Relaxed structures from a DFT study of Sb on P's site at the In core of the 90° Shockley partial in InP (F-43m)

They can include metastable forms and reference structures, such as a clean host or a free molecule. Learned potentials proposed many of the starting structures, and made any amorphous part.

The defect in the dipole's cell (In288P287Sb), relaxed in r2SCAN:
576
Lattice="20.4103 -20.5032 0.021 22.9027 20.5032 -0.0398 0 0 16.707" pbc="T T T"
P 11.43 -10.665 0.028
P 21.138 -7.264 0.002
P 28.301 -7.271 -0.001
In 8.954 -6.364 0.016
In 23.547 -6.403 0
In 30.698 -6.434 0.021
P 30.78 -3.867 0.008
P 37.687 -3.923 0.001
P 8.853 -3.81 0.014
P 23.696 -3.843 -0.003
In 3.963 -2.978 0.006
In 18.932 -2.986 -0.003
In 26.104 -2.972 -0.008
P 19.366 -0.452 -0.009
In 1.106 0.429 0.002
In 8.183 0.405 0.034
P 36.876 2.943 -0.008
P 22.074 2.988 -0.011
In 17.377 3.9 -0.006
In 24.491 3.86 -0.012
P 17.44 6.444 0.004
P 24.603 6.416 -0.007
P 31.888 6.361 0.041
In 19.83 7.285 -0.003
In 27.022 7.266 0
In 34.311 7.256 -0.006
P 12.63 9.788 -0.011
P 19.833 9.836 0.006
P 27.059 9.828 -0.007
In 15.019 10.627 0.04
In 22.23 10.698 0.018
In 29.478 10.687 0.009
P 29.443 13.249 -0.015
P 22.177 13.257 -0.012
In 17.381 14.031 -0.001
In 24.583 14.107 -0.019
In 19.628 17.511 -0.023
P 3.529 -0.441 0.065
In 31.87 3.782 0.115
P 14.997 13.177 0.09
In 14.546 0.593 0.195
In 33.181 -3.086 0.286
P 33.929 -0.614 0.9
In 12.056 0.595 1.461
P 36 -0.624 1.741
P 12.756 -3.717 1.927
In 12.676 -6.294 2.029
P 30.054 -0.501 2.007
In 25.392 0.44 1.99
In 40.846 0.459 2.039
P 11.424 3.037 2.012
In 6.752 3.893 2.031
In 13.786 3.94 2.046
In 9.059 7.276 2.028
In 23.221 17.515 2.049
P 22.836 20.061 2.046
P 17.623 -17.498 2.089
In 20.035 -16.644 2.094
P 19.912 -14.091 2.092
P 27.077 -14.064 2.066
In 15.033 -13.262 2.098
In 22.319 -13.241 2.09
P 15.045 -10.684 2.093
P 22.285 -10.685 2.087
P 29.435 -10.685 2.076
In 31.841 -9.902 2.087
In 10.221 -9.759 2.116
In 17.47 -9.821 2.094
In 24.683 -9.825 2.088
P 31.836 -7.363 2.092
P 17.521 -7.256 2.099
P 24.72 -7.271 2.086
P 10.235 -7.173 2.102
In 19.947 -6.404 2.092
In 27.12 -6.432 2.085
P 27.231 -3.875 2.076
P 5.221 -3.815 2.106
P 20.101 -3.844 2.096
In 36.506 -3.137 2.102
In 22.525 -2.97 2.079
In 29.623 -3.043 2.094
In 7.646 -2.914 2.14
In 15.282 -2.926 2.058
P 15.908 -0.44 2.116
P 22.951 -0.43 2.057
In 4.781 0.43 2.13
In 18.281 0.425 2.107
P 4.388 2.975 2.07
P 18.508 2.983 2.082
P 25.713 2.987 2.062
In 35.545 3.726 2.08
In 28.165 3.825 2.072
In 20.9 3.854 2.082
P 35.511 6.322 2.069
P 21.006 6.411 2.085
P 28.246 6.392 2.082
P 13.837 6.474 2.081
In 30.679 7.242 2.132
In 16.241 7.263 2.093
In 23.408 7.274 2.084
P 16.234 9.809 2.115
P 23.444 9.834 2.082
P 30.712 9.823 2.096
In 18.623 10.664 2.093
In 25.853 10.699 2.081
P 18.578 13.218 2.094
P 25.811 13.26 2.071
In 20.963 14.094 2.076
In 28.228 14.129 2.076
P 20.831 16.65 2.058
In 34.215 -6.537 2.222
P 7.234 -0.377 2.252
P 33.037 2.884 2.251
P 34.16 -3.999 2.409
In 32.353 0.417 2.653
P 12.321 -0.418 3.853
In 28.833 0.427 4.037
In 37.078 0.435 3.991
In 11.646 -2.882 4.087
P 26.453 -0.453 4.123
P 39.557 -0.424 4.054
In 1.133 0.436 4.15
P 14.923 2.973 4.119
P 36.848 2.977 4.15
P 7.872 3.103 4.14
In 39.288 3.844 4.131
In 10.263 3.936 4.11
P 10.251 6.478 4.118
In 22.216 10.68 4.143
P 24.434 16.651 4.141
In 19.628 17.544 4.126
P 21.225 -17.517 4.18
In 23.627 -16.661 4.183
P 16.276 -14.101 4.18
P 23.504 -14.107 4.179
In 25.899 -13.254 4.172
In 18.698 -13.245 4.179
P 11.434 -10.677 4.189
P 18.679 -10.686 4.178
P 25.849 -10.702 4.175
In 28.244 -9.878 4.171
In 13.844 -9.763 4.17
In 21.092 -9.832 4.176
P 21.141 -7.274 4.174
P 28.246 -7.336 4.176
P 13.866 -7.18 4.15
In 30.656 -6.596 4.189
In 16.316 -6.362 4.182
In 23.545 -6.407 4.171
In 9.034 -6.233 4.193
P 30.64 -4.071 4.168
P 23.688 -3.852 4.165
P 37.698 -3.897 4.202
P 16.435 -3.8 4.189
P 9.067 -3.628 4.198
In 3.937 -2.99 4.184
In 18.902 -2.965 4.177
In 26.093 -2.997 4.159
P 3.535 -0.447 4.174
P 19.365 -0.434 4.234
In 14.717 0.4 4.193
In 21.795 0.434 4.176
P 29.362 2.946 4.181
P 22.09 2.986 4.164
In 17.311 3.83 4.162
In 24.508 3.852 4.153
P 17.406 6.39 4.179
P 24.619 6.415 4.165
P 31.884 6.352 4.242
In 34.313 7.241 4.163
In 12.648 7.285 4.167
In 19.8 7.252 4.17
In 27.037 7.281 4.166
P 12.623 9.825 4.171
P 19.819 9.809 4.173
P 27.086 9.851 4.165
In 15.027 10.615 4.202
In 29.508 10.736 4.173
P 22.168 13.24 4.16
P 29.512 13.317 4.158
In 17.383 14.049 4.185
In 24.572 14.095 4.155
In 31.853 3.774 4.332
P 15.017 13.155 4.262
In 8.359 0.585 4.38
In 32.924 -3.125 4.49
P 32.253 -0.635 5.13
In 10.845 0.587 5.649
P 30.175 -0.633 5.95
P 36.119 -0.498 6.137
In 40.816 0.437 6.147
In 29.582 -3.127 6.24
In 25.366 0.439 6.239
P 11.428 3.036 6.174
P 25.705 2.977 6.236
In 20.891 3.834 6.25
In 13.818 3.854 6.221
In 28.135 3.854 6.242
P 13.829 6.411 6.237
In 9.063 7.272 6.22
P 23.435 9.826 6.207
In 18.59 10.65 6.242
P 25.805 13.246 6.24
In 20.952 14.133 6.224
In 28.223 14.108 6.241
P 20.824 16.684 6.216
In 23.222 17.529 6.227
P 22.847 20.078 6.193
P 17.598 -17.514 6.262
In 20.018 -16.66 6.267
P 19.901 -14.103 6.27
P 27.079 -14.067 6.274
In 22.31 -13.252 6.268
In 15.073 -13.218 6.268
P 15.057 -10.653 6.256
P 22.276 -10.694 6.268
P 29.444 -10.684 6.261
In 31.846 -9.88 6.29
In 10.238 -9.761 6.274
In 17.483 -9.813 6.264
In 24.673 -9.833 6.26
P 17.532 -7.254 6.256
P 24.705 -7.279 6.263
P 31.84 -7.339 6.3
P 10.239 -7.175 6.276
In 27.107 -6.456 6.266
In 19.955 -6.406 6.26
In 12.678 -6.295 6.263
P 20.107 -3.851 6.254
P 27.191 -3.902 6.261
P 5.203 -3.843 6.263
P 12.746 -3.712 6.268
In 22.53 -2.983 6.256
In 36.503 -3.046 6.276
In 7.615 -2.919 6.264
In 15.252 -2.911 6.3
P 6.991 -0.432 6.315
P 22.957 -0.446 6.259
In 4.622 0.426 6.296
In 18.122 0.43 6.308
P 4.38 2.983 6.257
P 18.484 2.976 6.255
In 35.636 3.849 6.28
In 6.754 3.886 6.255
P 20.998 6.397 6.255
P 28.238 6.414 6.261
P 35.558 6.408 6.254
In 16.224 7.241 6.269
In 23.399 7.263 6.251
In 30.669 7.267 6.305
P 16.208 9.791 6.286
P 30.73 9.84 6.253
In 25.847 10.689 6.251
P 18.584 13.204 6.259
In 34.231 -6.531 6.368
P 15.661 -0.375 6.416
P 33.218 2.942 6.432
P 34.188 -3.986 6.486
In 33.841 0.467 6.824
P 10.575 -0.434 8.027
In 29.129 0.434 8.192
In 37.356 0.408 8.17
In 22.143 10.764 8.189
In 25.892 -13.204 8.346
P 25.869 -10.655 8.35
In 28.273 -9.824 8.346
P 13.898 -7.227 8.327
In 16.338 -6.395 8.349
P 16.486 -3.843 8.345
P 23.695 -3.842 8.349
In 18.931 -2.99 8.349
In 26.102 -2.968 8.343
In 11.275 -2.9 8.258
P 19.365 -0.458 8.343
P 26.647 -0.441 8.259
P 39.742 -0.447 8.28
In 21.769 0.43 8.327
P 36.876 2.94 8.347
P 7.931 2.985 8.321
P 22.073 2.977 8.341
P 29.393 2.976 8.311
P 14.998 3.105 8.333
In 24.502 3.822 8.319
In 10.292 3.893 8.274
In 17.373 3.898 8.346
In 39.291 3.856 8.324
P 10.252 6.44 8.301
P 24.619 6.368 8.318
In 12.653 7.246 8.326
In 19.833 7.279 8.344
In 34.309 7.257 8.346
P 12.64 9.789 8.34
P 19.789 9.834 8.328
P 27.111 9.828 8.316
In 29.519 10.69 8.341
P 22.165 13.306 8.308
P 29.452 13.254 8.337
In 17.387 14.027 8.346
In 24.593 14.108 8.328
P 24.456 16.666 8.314
In 19.634 17.501 8.324
P 21.216 -17.519 8.357
In 23.614 -16.658 8.361
P 16.279 -14.088 8.361
P 23.509 -14.099 8.356
In 18.7 -13.236 8.36
P 11.425 -10.663 8.375
P 18.675 -10.676 8.358
In 13.85 -9.796 8.352
In 21.09 -9.824 8.356
P 21.137 -7.264 8.355
P 28.301 -7.269 8.355
In 8.961 -6.359 8.367
In 23.546 -6.403 8.353
In 30.699 -6.434 8.377
P 30.78 -3.866 8.363
P 37.69 -3.927 8.352
P 8.857 -3.806 8.367
In 3.966 -2.972 8.358
P 3.531 -0.436 8.419
In 1.107 0.431 8.356
In 8.186 0.411 8.384
P 17.439 6.443 8.356
P 31.886 6.363 8.392
In 27.026 7.264 8.356
In 15.033 10.625 8.386
P 15.002 13.174 8.441
In 14.544 0.592 8.547
In 31.867 3.784 8.467
In 33.182 -3.087 8.642
P 33.93 -0.615 9.256
In 12.054 0.596 9.816
P 36.002 -0.627 10.096
P 12.755 -3.717 10.281
In 25.391 0.434 10.344
P 17.622 -17.502 10.442
In 20.034 -16.645 10.447
P 19.911 -14.092 10.445
P 27.08 -14.061 10.419
In 22.319 -13.242 10.444
P 15.04 -10.684 10.447
P 22.284 -10.685 10.441
P 29.443 -10.683 10.43
In 31.852 -9.902 10.441
In 17.466 -9.823 10.448
In 24.683 -9.824 10.441
P 31.842 -7.363 10.446
P 24.72 -7.269 10.439
In 19.945 -6.406 10.446
In 27.119 -6.427 10.438
In 12.677 -6.294 10.383
P 27.227 -3.869 10.429
P 20.1 -3.847 10.45
In 22.524 -2.972 10.433
In 29.621 -3.041 10.448
In 15.28 -2.932 10.412
P 30.051 -0.499 10.36
P 22.949 -0.433 10.411
In 40.846 0.453 10.392
P 4.39 2.978 10.423
P 11.423 3.039 10.366
P 18.486 2.961 10.435
P 25.712 2.98 10.416
In 35.543 3.726 10.433
In 20.877 3.812 10.436
In 28.163 3.821 10.426
In 6.754 3.896 10.384
In 13.785 3.94 10.399
P 35.508 6.322 10.422
P 20.968 6.36 10.439
P 28.25 6.39 10.435
P 13.839 6.475 10.434
In 23.403 7.083 10.438
In 9.062 7.278 10.382
In 16.243 7.262 10.446
Sb 23.442 9.839 10.434
P 30.72 9.827 10.45
In 18.63 10.667 10.446
In 26.036 10.764 10.433
P 18.579 13.218 10.447
P 25.848 13.309 10.425
In 20.963 14.09 10.429
In 28.26 14.165 10.43
P 20.835 16.648 10.411
In 23.224 17.514 10.402
P 22.838 20.06 10.399
In 15.031 -13.263 10.451
In 10.227 -9.757 10.469
P 17.519 -7.257 10.452
P 10.237 -7.172 10.456
P 5.237 -3.787 10.459
In 36.512 -3.14 10.456
In 7.661 -2.897 10.494
P 15.9 -0.447 10.47
In 4.785 0.433 10.484
In 18.273 0.408 10.46
In 30.683 7.246 10.485
P 16.24 9.808 10.468
In 34.222 -6.541 10.575
P 7.242 -0.363 10.605
P 33.034 2.886 10.604
P 34.164 -4.002 10.762
In 32.352 0.418 11.005
P 12.319 -0.416 12.208
In 37.082 0.432 12.345
In 11.649 -2.881 12.442
P 39.56 -0.431 12.409
In 28.83 0.427 12.392
P 21.226 -17.516 12.533
In 23.628 -16.66 12.536
P 16.276 -14.102 12.533
P 23.505 -14.107 12.532
In 25.9 -13.253 12.525
In 18.697 -13.246 12.532
P 11.429 -10.675 12.549
P 18.678 -10.687 12.53
P 25.85 -10.701 12.527
In 28.247 -9.876 12.522
In 13.841 -9.763 12.526
In 21.091 -9.832 12.529
P 21.14 -7.274 12.528
P 28.247 -7.334 12.527
P 13.865 -7.18 12.505
In 30.658 -6.595 12.54
In 16.315 -6.364 12.537
In 23.544 -6.407 12.525
In 9.041 -6.229 12.549
P 30.64 -4.071 12.519
P 23.687 -3.851 12.52
P 16.433 -3.802 12.543
In 3.94 -2.984 12.538
In 18.9 -2.969 12.532
In 26.092 -2.993 12.515
P 3.537 -0.442 12.527
P 26.449 -0.448 12.484
In 1.133 0.437 12.503
In 14.715 0.399 12.547
In 21.794 0.426 12.532
P 29.358 2.947 12.537
P 14.919 2.972 12.474
P 22.088 2.975 12.52
P 36.848 2.975 12.502
P 7.873 3.108 12.496
In 17.307 3.828 12.517
In 24.518 3.814 12.528
In 39.288 3.843 12.483
In 10.265 3.938 12.465
P 17.405 6.388 12.535
P 24.636 6.368 12.547
P 10.254 6.48 12.472
In 19.802 7.246 12.532
In 34.312 7.242 12.518
In 12.651 7.286 12.522
In 27.042 7.279 12.517
P 12.634 9.826 12.527
P 27.137 9.852 12.548
In 29.547 10.739 12.549
P 22.156 13.286 12.546
P 29.522 13.322 12.514
In 17.389 14.046 12.545
In 24.58 14.095 12.515
P 24.438 16.652 12.495
In 19.634 17.534 12.486
P 37.701 -3.901 12.558
P 9.072 -3.623 12.554
P 19.364 -0.439 12.589
P 31.882 6.355 12.597
P 19.775 9.806 12.558
In 15.041 10.613 12.563
P 15.023 13.153 12.618
In 8.36 0.592 12.736
In 31.85 3.776 12.686
In 22.131 10.743 12.678
In 32.926 -3.125 12.841
P 32.253 -0.635 13.481
In 10.845 0.588 14.006
P 30.175 -0.633 14.303
P 36.12 -0.498 14.49
In 40.817 0.437 14.5
P 11.429 3.037 14.529
P 22.848 20.078 14.546
P 17.598 -17.514 14.615
In 20.018 -16.659 14.62
P 19.901 -14.103 14.623
P 27.079 -14.067 14.627
In 22.31 -13.252 14.621
In 15.073 -13.218 14.621
P 15.057 -10.653 14.61
P 22.276 -10.694 14.62
P 29.444 -10.684 14.613
In 31.846 -9.88 14.641
In 10.239 -9.761 14.642
In 17.483 -9.813 14.617
In 24.674 -9.833 14.612
P 17.532 -7.254 14.61
P 24.705 -7.279 14.616
P 10.239 -7.175 14.634
In 27.107 -6.456 14.618
In 19.956 -6.406 14.615
In 12.678 -6.295 14.618
P 20.107 -3.851 14.609
P 27.191 -3.902 14.615
P 5.202 -3.843 14.616
P 12.746 -3.713 14.624
In 29.582 -3.128 14.592
In 22.53 -2.983 14.612
In 36.503 -3.046 14.629
In 7.614 -2.918 14.618
P 22.957 -0.446 14.619
In 25.366 0.439 14.608
P 4.379 2.983 14.611
P 18.484 2.976 14.608
P 25.704 2.977 14.625
In 20.891 3.834 14.601
In 35.636 3.849 14.632
In 6.754 3.887 14.611
In 13.818 3.855 14.577
In 28.135 3.854 14.601
P 13.829 6.411 14.593
P 20.999 6.397 14.615
P 28.238 6.414 14.618
P 35.558 6.409 14.608
In 16.223 7.242 14.625
In 9.063 7.272 14.573
In 23.4 7.262 14.605
P 30.73 9.84 14.641
In 18.59 10.65 14.641
In 25.847 10.689 14.606
P 18.585 13.205 14.626
P 25.805 13.246 14.6
In 20.953 14.132 14.625
In 28.222 14.108 14.593
P 20.824 16.683 14.589
In 23.222 17.528 14.58
P 31.841 -7.339 14.652
In 34.231 -6.53 14.72
In 15.251 -2.911 14.654
P 6.99 -0.432 14.667
In 4.622 0.426 14.651
In 18.122 0.43 14.661
In 30.669 7.267 14.663
P 16.208 9.791 14.661
P 23.436 9.825 14.659
P 34.188 -3.986 14.839
P 15.661 -0.375 14.77
P 33.218 2.943 14.785
In 33.841 0.467 15.175
P 10.573 -0.436 16.382
In 29.133 0.433 16.546
In 37.355 0.412 16.523
In 11.272 -2.902 16.613
P 26.651 -0.447 16.62
P 39.74 -0.439 16.636
In 10.29 3.891 16.629
P 21.215 -17.52 16.71
In 23.613 -16.659 16.715
P 16.28 -14.088 16.714
P 23.508 -14.1 16.71
In 18.701 -13.236 16.714
In 25.891 -13.205 16.7
P 18.677 -10.676 16.71
P 25.868 -10.656 16.702
In 13.853 -9.795 16.708
In 21.091 -9.824 16.709
In 28.271 -9.825 16.697
P 13.9 -7.227 16.682
In 16.339 -6.393 16.704
P 16.488 -3.84 16.699
In 21.77 0.439 16.683
P 7.93 2.98 16.676
P 29.396 2.974 16.667
P 15.002 3.106 16.688
In 39.291 3.858 16.677
P 10.249 6.438 16.655
In 12.65 7.245 16.68
P 24.452 16.664 16.668
